First-principles data

| Compound | Symmetry | System | Theory | Remark | Result |
|---|---|---|---|---|---|
| reactant adduct in the vapor-phase protolysis step SiBr2(OH)2 + H2O → SiBr(OH)3 + HBr | - | multiplicity: singlet | r2SCAN-D4//ωB97X-D3(BJ) | not checked against measurements | enthalpy at 298 K relative to the separated reactants -32.2 kJ/mol |
| supported Sn6 cluster on low-cristobalite SiO2(101) covered with OSiMe3 at 2.4 groups/nm² and OH at 2.4 groups/nm² | - | adsorption only, no surface reaction | HSE06+D3(BJ)//r2SCAN+rVV10 | the same calculation in r2SCAN+rVV10 missed its lab check; may include a change of the surface itself; the flat form isn't level | energy of the heaped or upright form less the flat-lying form -1.59 eV |
| interstitial O atom in the vicinity of the a-HfO2/a-In2O3 interface | - | z = 1.4 Å into a-In2O3 (z = 0 at interface 1), bonding neighbors: q = +2, 2 In + 1 O, and q = -2, 4 In | HSE06 hybrid DFT | one site in one model; includes a wider rearrangement of the stack; the defect moves or rebonds away from this site; not converged with the cell's size; its depth differs with its charge; this method missed its lab check | effective correlation energy U (charge +1) -0.76 eV |
| interfacial Ge in the Mo(110)/Ta-TaN(0001) coincidence interface (Ta-terminated TaN, WC structure type) | - | area per solute 1.05 nm², supercell with 15:14 surface cells, rotation angle 0.4°, in-plane strains in TaN of 1.4% and -0.7% | DFT (PBEsol) | the same calculation in r2SCAN missed its lab check; an idealized interface, with no sites tried inside the TaN | Rice-Wang change in the work of separation per solute atom (negative if embrittling) (solute on the TaN fracture surface) -0.54 eV |
| elementary step Mo(PF3)4* → Mo(PF3)3* + PF3* over Mo/Si-terminated MoSi2(110) (tetragonal phase) | - | - | optB88-vdW//rev-vdW-DF2 | the same calculation in rev-vdW-DF2 missed its lab check; an earlier saddle may be higher; no saddle was found on the path | energy of the proposed path's top above the adsorbed reactant 0.33 eV |
| first transition state in the aqueous oxidation of the Si-C bond of Si(OSiH3)(OH)2-CH3 (a cluster model of a low-k organosilicate) by H2O2 with F⁻ | - | 3 further explicit waters, etchant at 1 mol/L, its parts already together, multistep oxidation; at this point: Si-O forms and H transfer | ωB97M-V/SMD//B3LYP-D4 | - | Si-C Wiberg bond order (bond to the leaving group) 0.78; intrinsic atomic orbital charge on the central Si 1.77 e; intrinsic atomic orbital charge on the leaving C -0.92 e; Si-O Wiberg bond order (forming bond) 0.31 |
| Al(CH2CHCH2)Cl2 adsorbed on Al-terminated Ni2Al3(10-11) | - | - | rev-vdW-DF2 | this method missed its lab check | adsorption energy (negative if bound) -2.80 eV; formation energy (against Al(s), CH4(g), HCl(g) and H2(g)) -1.55 eV |
| hydroxylated α-Al2O3(0001) substrate with 5.1 × 10¹⁴ terminal and 5.1 × 10¹⁴ bridging OH groups per cm² | - | surface Al atom (bonded to 4 O, and to N of the adsorbate; 1.6 Å below the adsorbate-free surface's top heavy atom) beside intact adsorbed pyridine, adsorbate coverage of 0.73 per nm² | PBEsol ΔSCF on r2SCAN+rVV10 geometries | a bond of the surface opens | core-level Al 2p3/2 binding-energy shift (relative to the substrate's own line) 0.41 eV |
| a single Sn adatom on Pt(111) | - | - | r2SCAN+rVV10 | the program warned about an electronic state | distance to the nearest Pt atom (at its lowest site) 2.64 Å; height above the clean surface's outermost atom (at its lowest site) 2.13 Å; Bader charge (at its lowest site) 0.83 e; magnitude of its Hirshfeld spin moment (at its lowest site) 0.00 μB; energy in the hcp hollow less that in the fcc hollow -0.002 eV |
| CoCl2 adsorbed on the Si-terminated CoSi2(111) surface pre-covered by 6.3 I nm⁻² | - | lateral cell area: 1.12 nm² | rev-vdW-DF2 | the layer rearranges into a lower form than its reference | net Bader charge on the adsorbate -1.14 e; work function change on adsorption -0.03 eV; highest harmonic wavenumber of the adsorbate 281 cm-1 |
| bare anatase TiO2(001) | - | etch step *Ti + *OH + HCl(g) → *Ti-Cl + H2O(g) (HCl turning OH into H2O; once the site has reacted with 1 HCl), 1.28 nm² cell | rev-vdW-DF2//r2SCAN+rVV10 | not checked against measurements; the surface is metastable, as it has a lower form | adsorption energy before reaction (negative if bound) -0.27 eV |
| gaseous Pd(OAc) | - | name: (acetato)palladium | G0W0@ωB97X-D3(BJ)//ωB97X-D3(BJ) | not checked against measurements | binding energy of occupied level 19 (counted from the highest, with levels of like energy grouped) 23.8 eV; binding energy of occupied level 20 (counted from the highest, with levels of like energy grouped) 29.6 eV; binding energy of occupied level 21 (counted from the highest, with levels of like energy grouped) 32.6 eV |
| amorphous In2O3 | - | O atom (bonded to 3 In; 2.93 Å from the defect) at an O vacancy holding one H (charge +1; as H on metal; the missing O was bonded to 3 In; nearest metals In at 2.1 Å, In at 2.2 Å, In at 2.3 Å, In at 3.1 Å and In at 3.2 Å) | HSE06 on r2SCAN geometries | such values missed their lab check; a learned potential made the glass | quadrupole coupling C_Q of ¹⁷O 5.78 MHz |
| Ta2NiSe7 | C2/m, monoclinic | r2SCAN cell and atomic positions, with c > a > b | HSE06 + Boltzmann transport with a constant mean free path | not checked against measurements; without dispersion, so weakly bound layers or chains may lie too far apart; its Fermi surface is small, so slight doping could change this greatly | transverse orbital magnetoresistance Δρ/ρ (averaged over three axes, with field times mean free path at 100 T nm) 2.1 %; transverse orbital magnetoresistance Δρ/ρ (averaged over three axes, with field times mean free path at 1000 T nm) 52 %; longitudinal orbital magnetoresistance Δρ/ρ (averaged over three axes, with field times mean free path at 100 T nm) 0.90 %; longitudinal orbital magnetoresistance Δρ/ρ (averaged over three axes, with field times mean free path at 1000 T nm) 7.7 % |
| Ru_i in amorphous MgAl2O4 | - | charge state +3, EF at midgap, averaged over the lowest-energy site of each cell | r2SCAN meta-GGA | not checked against measurements; a learned potential made the glass | solution energy (against bulk Ru) 5.11 eV; solution energy (against a free Ru atom) -1.16 eV |
| amorphous In-Ga-Zn oxide (In:Ga:Zn = 3:1:1) | - | O atom (neighbours Ga at 1.89 Å (which has 4 O), Ga at 1.89 Å (4 O), In at 2.21 Å (5 O); 2.49 Å from the defect) at interstitial H (charge -1; as H on metal; nearest metals In at 1.7 Å, Ga at 2.4 Å, Ga at 2.9 Å, In at 2.9 Å and In at 3.2 Å) | HSE06 ΔSCF on r2SCAN geometries | not checked against measurements; a learned potential made the glass; usually not the lowest form at this charge; without the cell's charged background, about 0.2 eV higher per unit of positive charge | core-level O 1s binding-energy shift (relative to its element's mean in the defect-free film) 0.25 eV |
| 3C polytype of SiC (F-43m) with oxygen substituting for 3.12% of the silicon at a dopant density of 1.5×10²¹ cm⁻³ | - | ordered uncharged dopants of point symmetry mm2, r2SCAN-optimized lattice of the undoped material, spin-orbit effects ignored | HSE06 on r2SCAN geometries | not checked against measurements | share of the conduction band edge on O 1.3 %; spin splitting of the conduction band edge (minority minus majority) -0.016 eV |
| GaAs (gallium(III) arsenide) | - | Ga-on-As antisite neighboring substitutional C on the As site, charge 0, spin 1/2, about Cs symmetry, nucleus: Ga with 4 As at 2.45 to 2.48 Å, 6.04 Å from the atom with the most spin, mean of 2 alike | r2SCAN on HSE06 geometries | probably depends on the cell's size | net spin on the atom (in its Voronoi cell) 0.013 electrons |
| bare Ru(0001) | - | ordered monolayer of the thiol C6H5F9S (R-SH → RS* + ½ H2, R = 1H,1H,2H,2H-perfluorohexyl), 3.17 molecules per nm², 2 per cell | r2SCAN+rVV10 on rev-vdW-DF2 geometries | not checked against measurements | reaction energy per molecule (from the uncoated surface and the gas, negative if favourable) -2.90 eV; work function of the uncoated surface 5.17 eV |
| SiO2/Al0.25Ga0.75N (polar faces) | - | O atom (bonded to 1 Si at 1.64 Å and 2 Ga at 1.95 to 2.10 Å; 2.1 Å from the defect's centre; 0.6 Å into the amorphous SiO2 from the interface at the metal face (0001) of Al0.25Ga0.75N) at a Ga dangling bond (backed by three N) (charge +1; 0.7 Å into the Al0.25Ga0.75N from the interface at the metal face (0001) of Al0.25Ga0.75N) in a stack | r2SCAN ΔSCF on HSE06 geometries | atoms' shifts narrowly missed their lab check; one small model of the interface | core-level O 1s binding-energy shift (relative to the mean line inside the amorphous SiO2 without the defect) -0.23 eV |
| V2N (divanadium nitride) | P-31m, trigonal | F_i migration, direction of minimum diffusion coefficient: [001] | r2SCAN + harmonic transition-state theory | not checked against measurements; reaching this path from the most stable site may cost more | log10 of the diffusivity in m²/s (100 °C) -34.5; log10 of the diffusivity in m²/s (400 °C) -21.9; log10 of the diffusivity in m²/s (800 °C) -16.1; activation energy of diffusion (Arrhenius slope at 400 °C) 2.08 eV; log10 of the diffusion prefactor D0 in m²/s (400 °C) -6.3 |
| TiN(111), with a full layer of NH in the places of the next N | - | reaction N-Ti(NEtMe)3* + NH3 → N-Ti(NH2)(NEtMe)2* + HNEtMe (co-reactant's ligand exchange; following N-H* + Ti(NEtMe)4 → N-Ti(NEtMe)3* + HNEtMe; the grafted Ti is bonded to one N of the surface), 0.93 nm² cell | rev-vdW-DF2//r2SCAN+rVV10 | not checked against measurements | adsorption energy before reaction (negative if bound) -0.32 eV; reaction energy (from the separated reactants to the separated products) 0.15 eV; reaction energy (from the separated reactants to the adsorbed products, before desorption) -0.22 eV; desorption energy of the gaseous product 0.36 eV |
| HfO2 (hafnium dioxide) | Pca21, orthorhombic | substitutional Si on the Hf site neighboring substitutional Al on the Hf site, charge 0, spin 1/2, about C1 symmetry, nucleus: Al with 5 O at 1.86 to 1.95 Å, part of the defect, 1.95 Å from the atom with the most spin | DD-PBE0 on HSE06 geometries | a lower, rearranged state exists; the electron may be partly the host's own; the isotropic part lacks core polarization | isotropic ²⁷Al hyperfine coupling a -25.9 MHz; axial ²⁷Al hyperfine coupling b (A∥ = a + 2b) 0.83 MHz |
| CHCC(O)CHCHCC* → CCCHCHCO* + CHC* on Rh(100) | - | - | optB88-vdW//rev-vdW-DF2 | the same calculation in rev-vdW-DF2 missed its lab check | activation barrier from the adsorbed reactant 0.79 eV |
| pre-reaction complex of the gas-phase oxidative addition CoCl2 + HI → CoHCl2I | - | spin quartet | PBE0-D3(BJ)//ωB97X-D3(BJ) | not checked against measurements | enthalpy at 298 K relative to the separated reactants -42.8 kJ/mol |
| added oxygen atom in amorphous Ni50Ta50 | - | single-cell result, rate-determining transition state of the easiest path percolating through the periodic cell, local environment Ni 1.87, Ta 2.01, Ta 2.05, Ta 2.12 Å, without zero-point energy | RPBE on rescaled r2SCAN geometries | not checked against measurements; for H in metallic glasses such barriers are mostly above the measured ones; a learned potential made the glass | activation energy of permeation (per atom, from triplet O2 gas) -1.36 eV |
| rhombohedral lanthanum aluminum oxide | R-3c, rhombohedral | substitutional Mg on the Al site neighboring substitutional F on the O site, ground-state configuration in each charge state | HSEsol | rough, as the host's stress is far from linear; not checked against measurements | relaxation volume (charge 0) 6.5 Å³; slope of the formation energy with tensile biaxial strain in the (001) plane (charge 0) -143 meV/%; slope of the formation energy with tensile strain under uniaxial stress along [100] (charge 0, minimum over orientations) -33 meV/%; slope of the formation energy with tensile strain under uniaxial stress along [100] (charge 0, maximum over orientations) -21 meV/% |
| surface obtained by adding 5.1 HCl units per nm² to clean Si(100) with p(2×2) dimer buckling | - | recoil ejection of H from the surface, momentum imparted along the outward normal to H lying 0.81 Å below the uppermost atom and held to the surface by 1 H-Si bond, 1.18 nm² surface cell at 0 K | r2SCAN meta-GGA | Bader's method divides the host's own bonds unreliably | mean Bader charge of the Si bonded to it (before the kick) 1.39 e |
| non-crystalline In–Ga–Zn oxide with [In]:[Ga]:[Zn] = 4:1:1 | - | Zn atom (bonded to 4 O; 2.67 Å from the defect) at interstitial H (charge -1; as a hydroxyl; nearest metals In at 2.4 Å, Ga at 2.5 Å, In at 2.5 Å, In at 2.6 Å and Zn at 2.7 Å) | r2SCAN meta-GGA | such values missed their lab check; a learned potential made the glass; it may ionize in a larger cell; metals trap two of the electrons, and in HSE06 such forms are almost never as stable as charge +1; includes a lasting rearrangement of the glass | quadrupole coupling C_Q of ⁶⁷Zn 37.2 MHz; field-gradient asymmetry η 0.68 |
| abstraction reaction MoO2Cl2 + GeH3 → MoO2Cl + GeH3Cl in the gas phase | - | - | PW6B95-D3(BJ)//ωB97X-D3(BJ) | the same calculation in ωB97M-V missed its lab check on activation energies; the saddle lies below the separated products; part of the path wasn't followed, so the barrier may be higher | transition-state enthalpy at 298 K (relative to the separated reactants, doublet path) -21.4 kJ/mol |
| cleavage of the Si–N bond of the silicon nitride cluster model Si(OH)3-NHSiH3 by H3PO4 in aqueous solution | - | 4 extra explicit H2O, [etchant] = 1 M, associative pathway | ωB97M-V/C-PCM//B3LYP-D4 | this method missed its lab check; the change with temperature is unreliable; ωB97M-V's Si-N barriers are far below those from measured etch rates | log10 of the Eyring rate per bond in s⁻¹ (80 °C, 1 mol/L of etchant) 5.7; log10 of the Eyring rate per bond in s⁻¹ (160 °C, 1 mol/L of etchant) 5.1 |
| an O vacancy with added Cl near the interface of SiO2 on Si(001) (model 2) | - | 0.8 Å into the Si from interface 1 | HSE06 hybrid DFT | one site in one model; a metastable level; the passivant doesn't stay bonded at the defect; its rebonding leaves an atom further out short of a bond; its depth differs with its charge; this method missed its lab check | transition level above valence band of Si (+1/0) 0.93 eV; transition level above valence band of Si (0/-1) 0.47 eV |